Computed values

compound, theory, result
O* on the Ir(111)-supported Ru monolayer with +8% applied strain, "r2SCAN (VASP, free layers: 2, k points: 12, layers: 6)", O adsorption energy at 1/4 ML -3.65 eV; O adsorption energy from 1/4 to 1/2 ML -2.16 eV
"O-to-O hopping of germanium across Si⁴⁺ in glassy SiO2 (model A, around site 30, ∠SiOSi = 127° and 132°)", DFT-HSE06, energy change in the hop 1.52 eV
"Ga jump along Si(0)–Si(III)–O in Si(110)/SiO2 interface model A (entry 34, d(Si–Si) = 2.42 Å, ∠Si–O–Si = 143°)", "r2SCAN (VASP, on a learned potential's structure, mesh: 2)", migration barrier 1.70 eV
(11-21) boundary between two Ru grains, "LDA (CP2K, on a learned potential's structure, mesh ang: 28, transmission mesh ang: 130)", specific resistance 0.411 fΩ m²
"Ga-doped a-Ti0.50Si0.50/Si contact (sample 2, dopant on Si site 1 in plane 3, with 4 Si neighbors)", "r2SCAN (our DFT code, on VASP's structure, k points: 4)", segregation energy from the bulk -1.06 eV; shift of the electron barrier 0.250 eV
Σ27(115) grain boundary in Cu with C at interstitial site 1 in a 2-fold supercell, "r2SCAN (VASP, on a learned potential's structure, cutoff ev: 450, mesh ang: 32)", segregation energy per defect -0.95 eV
"boron impurity occupying germanium site 3 in plane 3, surrounded by 2 Ge and 2 Si, at an amorphous Ti0.62(Si,Ge)0.38 contact on Si0.5Ge0.5 (sample 1)", "HSE06 (our DFT code, unrelaxed, k points: 2)", segregation energy from the bulk -0.27 eV; shift of the electron barrier 0.556 eV
"Si hopping along O-Si⁴⁺-O at a Si(110)/SiO2 interface, model A (around 8: Si-O-Si 129° and 153°)", DFT-HSE06, formation energy relative to the atom in crystalline Si 3.75 eV; energy change in the hop 0.04 eV; migration barrier 0.69 eV
"As dopant occupying the Ge position at site 1, next to 1 Ti and 4 Ge, within amorphous Ti0.33(Si,Ge)0.67 in contact with Si0.5Ge0.5 (sample 2)", HSE06 + spin-orbit coupling, segregation energy from the bulk -1.14 eV; shift of the electron barrier -0.133 eV
the insertion of GaF into H3Si-PH2, "MP2 (PySCF, basis: jun-cc-pV(Q+d)Z)", binding energy of the complex 15.10 kJ/mol
O adlayer formed by exposing a monolayer of Pd on Au(111) to 3 langmuir of O2 at 350 K, r2SCAN (VASP), adsorption energy of the last O atoms -1.59 eV; mean O adsorption energy -1.55 eV
O* on the Ti monolayer of Ti/Pt/Pd(111) with +3% applied strain, the mean of r2SCAN and BEEF-vdW, O adsorption energy at 1/4 ML -6.61 eV; O adsorption energy from 1/4 to 1/2 ML -5.46 eV; O adsorption energy from 1/2 to 1 ML -4.96 eV; change in work function at 1/4 ML 0.09 eV; upright O vibration at 1/4 ML 457 cm⁻¹; energy of swapping the top two layers under oxygen 1.6 eV/atom
oxidative addition of the H3Si–Br bond to Ga(CH3), CCSD(T) at the basis limit, insertion barrier 33.97 kJ/mol; reaction energy -126.40 kJ/mol
"substitutional P on Si site 8 of plane 5, with 4 Si nearest neighbors, in wide sample 1 of an amorphous Ti0.50Si0.50 contact to Si", "r2SCAN (our DFT code, unrelaxed, cells: 2)", segregation energy from the bulk -0.22 eV; shift of the electron barrier -0.418 eV
"oxygen on a monolayer of Rh on Pt(111), after 3 L of O2 at 350 K", the mean of r2SCAN and BEEF-vdW, adsorption energy of the last O atoms -1.99 eV; mean O adsorption energy -2.44 eV
Σ27(115) rhodium grain boundary with phosphorus occupying interstice 1, "LDA (VASP, on a learned potential's structure, mesh ang: 32)", segregation energy per defect -1.72 eV
"interfacial Sb diffusion step in Si(110)/SiO2 (model C, entry 46, path Si⁰→Si²⁺→O, r(Si-Si) = 2.36 Å, θ(Si-O-Si) = 141°)", "HSE06 (CP2K, on relaxed structures, force limit: 0.015)", migration barrier 0.62 eV
"Σ11(113) grain boundary in Ir with Si in hole 1 and C in hole 2 and B in hole 3, in a 2-fold cell", DFT-r2SCAN, excess volume 1.30 Å; specific resistance 0.996 fΩ m²
"Sn-doped a-Mo0.33Si0.67/Si contact (sample 2, dopant on Si site 3 in plane 4, with 4 Si neighbors)", "r2SCAN (VASP, unrelaxed, k points: 4, spin orbit: False)", segregation energy from the bulk -0.08 eV; shift of the electron barrier -0.009 eV
"Sn-doped a-Ni0.50Si0.50/Si contact (sample 4, dopant on Si site 3 in plane 4, with 4 Si neighbors)", HSE06 + spin-orbit coupling, segregation energy from the bulk 0.02 eV; shift of the electron barrier -0.032 eV
reaction of (H3C)3Si-OCH3 with one HF molecule, "CCSD(T) (Psi4, basis: def2-TZVPD)", reaction energy -0.394 eV
the insertion of SiCl2 into H3Si-GeH3, CCSD(T) at the basis limit, insertion barrier 72.26 kJ/mol; reaction energy -143.80 kJ/mol
"Al for Si in plane 2 (site 2, with 2 Ge and 2 Si as neighbours) at a contact of amorphous Ti0.50(Si,Ge)0.50 on Si0.5Ge0.5, sample 3", "r2SCAN (our DFT code, on VASP's structure)", segregation energy from the bulk -0.53 eV; shift of the electron barrier 0.210 eV
insertion GaF + H3Si–OH → H3Si–GaF–OH, r2SCAN (PySCF), reaction energy 14.49 kJ/mol